DFT results

compound  case  functional  remark  result
amorphous HfO2 with 6.7 F per nm²  reaction Hf* + 4 F* + 4 C2H6(g) → Hf vacancy + Hf(C2H5)4(g) + 4 HF(g) at a top Hf atom (originally bonded to 5 F and 1 O), 1.19 nm² cell  rev-vdW-DF2//r²SCAN+rVV10  r2SCAN+rVV10 missed its lab check on which materials etch; one patch of a glass that a learned potential made; the surface is metastable, as it has a lower form  energy change of the overall reaction per etched atom 13.30 eV
polar orthorhombic (Pca21) ZrO2 with Gd on 6.25% of the cation sites and F on 3.12% of the anion sites  stress-free, one quasi-random Zr30Gd2O62F2 cell  DFT (PBEsol)  not checked against measurements  average ion-clamped dielectric constant ε_∞ 5.38
Si–O bond-breaking step in the wet etching of SiO2 (modeled by the Si(OSiH3)2(OH)-OSiH3 cluster) by aqueous HF with acetic acid  3 further explicit waters, etchant at 1 mol/L, its parts already together, associative path  ωB97M-V/C-PCM//B3LYP-D4  this method missed its lab check  largest free energy barrier at 25 °C measured from the reactants or any preceding minimum 59.7 kJ/mol; log10(k_Eyring/s⁻¹) per bond at 25 °C with 1 mol/L pre-associated etchant 2.3
F on O's site in amorphous In-Ga-Zn oxide (In:Ga:Zn = 1:2:1)  at an O site originally bonded to Zn at 1.87 Å, Zn at 1.91 Å, In at 1.99 Å  HSE06 hybrid DFT  a learned potential made the glass; not checked against measurements; one site in one model  incorporation energy of ½F2 into the O vacancy (initial charge 0, final charge +1, Fermi energy at the CBM, negative if exothermic) -3.62 eV; incorporation energy of ½F2 into the O vacancy (initial charge +2, final charge +1, Fermi energy at the CBM, negative if exothermic) -4.76 eV
second intermediate in the aqueous oxidation of the Si-Si bond of SiH2(OH)-SiH(SiH3)2 (a cluster model of silicon) by H2O2  3 further explicit waters, etchant at 1 mol/L, multistep oxidation; at this point: adduct  B3LYP-D4/C-PCM  -  interatomic distance r(Si-Si) for the bond to the departing group 2.353 Å
clean platinum (111) surface  reaction Mo(PhEt)2 → Mo(PhEt)* + PhEt* (Mo(PhEt)2 = bis(ethylbenzene)molybdenum), 1.07 nm² cell, gas at 10 Pa  transition-state theory on optB88-vdW//r²SCAN+rVV10  r2SCAN+rVV10 missed its lab check on sticking probabilities; from a constrained structure, not a true saddle; its electronic state is in doubt; with estimated vibrations  log k_b (base 10, backward reaction, s⁻¹) at 250 °C 0.3
acid hydrolysis of the Si–N bond in the SiCN cluster model Si(NH2)3-N(CH3)SiH3 by aqueous H3O⁺  3 further explicit waters, etchant at 1 mol/L, associative path  ωB97M-V/SMD//B3LYP-D4  this method missed its lab check; in ωB97M-V/SMD it lies below a neighboring minimum, so is no barrier from that side  ΔG (separated reactants → TS5, H transfer, T = 25 °C) -58.9 kJ/mol
HO2⁻-induced W–O scission in WO2(OH)-OWO2OH (a cluster mimicking WO3) in aqueous medium via a pathway that preserves the reagent's O–O bond  3 further explicit waters, etchant at 1 mol/L, a path on which the metal first binds the new group  r²SCAN-D4/SMD//B3LYP-D4  this method missed its lab check; in ωB97M-V/SMD it lies below a neighboring minimum, so is no barrier from that side; includes the metal's uptake of water; the metal may hold too few waters; forms with a further bridge, which can be much lower, were left out  free energy of the hydrogen-transfer transition state TS2 with respect to the isolated reactants at 25 °C -101.6 kJ/mol; ΔG(separated reactants → W-O cleavage TS3) at 25 °C -77.2 kJ/mol
clean bixbyite In2O3(111)  reaction In* + 3 HCl(g) + TMEDA(g) → In vacancy holding 3 H + InCl3(TMEDA)(g) (TMEDA = tetramethylethylenediamine) at a top In atom (originally bonded to 5 O), 1.78 nm² cell  RPBE//r²SCAN+rVV10  not checked against measurements; the last uptake includes an O atom's return to its site  energy change of the overall reaction per etched atom -2.48 eV
the reaction BI* → B* + I* on Cu(111)  -  RPBE//rev-vdW-DF2  -  activation energy from the adsorbed reactant 0.99 eV
a-In-Zn-O (cation ratio In:Zn = 5:1)  In atom (bonded to 6 O; 3.85 Å from the defect) at an O vacancy (charge +2; the missing O was bonded to 3 In and 1 Zn; nearest metals Zn at 2.5 Å, In at 2.6 Å, In at 2.7 Å, In at 2.7 Å and In at 3.0 Å)  r2SCAN meta-GGA  such values missed their lab check, which had only other elements; a learned potential made the glass  ¹¹⁵In NQCC (C_Q) 220 MHz; EFG tensor asymmetry 0.59
gaseous C6F5  name: pentafluorophenyl radical  ωB97M-V//ωB97X-D3(BJ)  spin-contaminated  C 2p character of the orbital vacated on vertical ionization 72 %; F 2p character of the orbital vacated on vertical ionization 24 %; weight of the vertical-ionisation hole orbital outside the span of the occupied free-atom shells 5 %; RMS radius of the orbital vacated by vertical ionization 1.9 Å